DFT results

When a copper-on-zirconium antisite defect (Cu_{Zr}) in KCuZrSe₃ (space group Cmcm, orthorhombic) is calculated with DD-RSH-CAM (remark: further charges may be stable), the (-3/-2) defect level above the top of the valence band is 1.13 eV and the (-3/-2) defect level below the bottom of the conduction band is 0.12 eV.

When Rh₂SbO₆ (space group P4₂/mnm, tetragonal) is calculated with r2SCAN, the spin-wave stiffness coefficient is 233 meV Å² and the micromagnetic exchange stiffness is 0.93 pJ/m.

We ran r2SCAN on Mg₂Rh₉Ir (space group P4/mmm, tetragonal) and found that its absolute value of eQV_zz/h at the iridium nucleus is 51.4 MHz and its highest Ir NQR frequency is 25.7 MHz.

When IrSbAs (space group P2₁/c, monoclinic) is calculated with r2SCAN, the main component Vzz of the EFG tensor at Ir is 13.7 ×10²¹ V/m², the ηQ(Ir) is 0.79, the absolute value of eQV_zz/h at the iridium nucleus is 271 MHz and the highest Ir NQR frequency is 149 MHz.

When Sc2PtSi2 (space group P4/mbm) is calculated with r2SCAN, the main component Vzz of the EFG tensor at Pt is -12.2 ×10²¹ V/m² and the ηQ(Pt) is 0.00.

We ran r²SCAN with HSE06 band edges on a native zinc interstitial (Znᵢ) in Zn₃BeSe₄ (space group P4̄3m, cubic) (in the growth regime where the defect forms most readily) and found that its defect formation energy ΔHD,q (q = +2, EF = EV) is -0.87 eV, its defect formation energy ΔHD,q (q = +1, EF = EV) is 1.44 eV and its defect formation energy ΔHD,q (q = 0, EF = EV) is 3.35 eV.

When CB electrons in Bi₂Sb₂Te₃Se₃ (space group R3m, rhombohedral) is calculated with HSE06+SOC, the Seebeck coefficient S at T = 600 K and doping concentration 1e+18 cm⁻³ is 29 μV/K and the Seebeck coefficient S at T = 600 K and doping concentration 1e+19 cm⁻³ is -72 μV/K.

When LaZrAu2Ga2 (space group P-6m2) is calculated with r2SCAN, the main component Vzz of the EFG tensor at Au is 28.3 ×10²¹ V/m².

When Co deposited on CdTe (001) is calculated with r2SCAN, the interfacial energy is 1.47 J/m².

We ran r²SCAN with HSE06 band edges on a manganese dopant on a zinc site (Mn_{Zn}) in wurtzite zinc oxide (space group P6₃mc, hexagonal) (in the growth regime where the defect forms most readily) and found that its defect formation energy ΔHD,q (q = +1, EF = EV) is -1.30 eV and its defect formation energy ΔHD,q (q = 0, EF = EV) is 0.17 eV.

When O vacancy in Ba3SrTi4O12 (space group I4mm) (site 8c at 0.25 0.25 0.48) is calculated with DD-RSH-CAM (remark: further charges may be stable; By its imaginary polar vibration the perfect crystal would distort at 0 K, and these numbers are for the undistorted form), the ΔEb (classical, nonradiative hole capture, q = +1) is 1.99 eV.

When a rhenium dopant on a molybdenum site (Re_{Mo}) in majindeite (Mg₂Mo₃O₈) (in the growth regime where the defect forms most readily) is calculated with r²SCAN with HSE06 band edges (remark: further charges may be stable), the ΔHf (EF = E_VBM + Eg/2) is -0.06 eV.